Computed values

## Sr$_{2}$LaTaAs$_{4}$ (C2/m), (100) surface, 14.3 Å film
PET-OMat-S (machine-learned potential) results
surface energy: 0.95 J/m²

## B2 CoAl (Pm-3m), (110) surface, 10.0 Å film
DFT (PBEsol) results
surface energy: 2.43 J/m²

## Sc$_{2}$Ta$_{2}$GaAs (F222), (110) surface, 4.5 Å film
PET-OMAD-S (machine-learned potential) results
surface energy: 1.66 J/m²

## bridgmanite (magnesium metasilicate) (Pnma), (001) surface, 7.1 Å film
PET-OMat-S (machine-learned potential) results
surface energy: 1.25 J/m²

## tetratantalum hafnium pentacarbide (HfTa$_{4}$C$_{5}$) (C2/m), (100) surface, 18.3 Å film
DFT (PBEsol) results
surface energy: 3.91 J/m²

## KC (Immm), (100) surface, 9.3 Å film
PBE+D3(BJ) results
remark: doubtful: it includes the strain energy of another functional's geometry
surface energy: 0.39 J/m²

## TlIn2P3 (P3m1), (11-20) surface, 4.2 Å film
r2SCAN meta-GGA results
remark: doubtful: it includes the strain energy of another functional's geometry
surface energy: 0.52 J/m²

## CaPd$_{2}$As$_{2}$ (I4/mmm), (100) surface, 4.3 Å film
DFT (PBEsol) results
surface energy: 0.84 J/m²

## CsRbSiBrI$_{5}$ (Imm2), (010) surface, 11.9 Å film
DFT-LDA results
remark: doubtful: it includes the strain energy of another functional's geometry
surface energy: 0.15 J/m²

## AgRu (P$\bar{6}$m2), (11$\bar{2}$0) surface, 6.7 Å film
DFT (PBEsol) results
surface energy: 1.62 J/m²

## Ge$_{3}$C (P6$_{3}$mc), (10$\bar{1}$0) surface, 9.3 Å film
r2SCAN+rVV10 results
remark: doubtful: it includes the strain energy of another functional's geometry
surface energy: 0.76 J/m²

## CoRu (R$\bar{3}$m), (11$\bar{2}$0) surface, 7.7 Å film
r2SCAN meta-GGA results
remark: doubtful: it includes the strain energy of another functional's geometry
surface energy: 2.52 J/m²

## ThCo$_{2}$As$_{2}$ (P4/nmm), (100) surface, 8.3 Å film
MACE-MPA-0 (machine-learned potential) results
surface energy: 1.15 J/m²

## Hf$_{3}$ZrN$_{4}$ (C2/m), (010) surface, 6.4 Å film
DFT-LDA results
remark: doubtful: it includes the strain energy of another functional's geometry
surface energy: 3.42 J/m²

## NiCu$_{5}$ (C2/m), (100) surface, 4.1 Å film
PET-MAD-S 1.6 (machine-learned potential) results
surface energy: 1.73 J/m²

## Pb$_{4}$Se$_{3}$Te (C2/m), (100) surface, 21.4 Å film
r2SCAN meta-GGA results
remark: doubtful: it includes the strain energy of another functional's geometry
surface energy: 0.46 J/m²

## TaN (P63/mmc), (10-10) surface, 7.6 Å film
DFT (PBE) results
surface energy: 2.16 J/m²

## B2 AgCd, (110) surface, 11.7 Å film
DFT (PBEsol) results
surface energy: 0.89 J/m²

## HfWN$_{2}$O$_{2}$ (Pc), (010) surface, 10.1 Å film
PET-OMat-S (machine-learned potential) results
surface energy: 0.62 J/m²

## α-cadmium sulfate, (100) surface, 6.6 Å film
DFT (PBE) results
surface energy: 0.31 J/m²

## Na2CdSnS4 (I-42m), (001) surface, 16.4 Å film
PET-OMat-S (machine-learned potential) results
surface energy: 0.62 J/m²

## ZrTiSi$_{4}$ (Amm2), (010) surface, 9.0 Å film
r2SCAN meta-GGA results
surface energy: 2.03 J/m²

## RhPtAl$_{2}$ (P4/mmm), (110) surface, 8.8 Å film
r2SCAN meta-GGA results
remark: doubtful: it includes the strain energy of another functional's geometry
surface energy: 1.31 J/m²

## Pb5Se4Te (C2/m), (110) surface, 8.2 Å film
DFT (PBE) results
remark: doubtful: it includes the strain energy of another functional's geometry
surface energy: 0.32 J/m²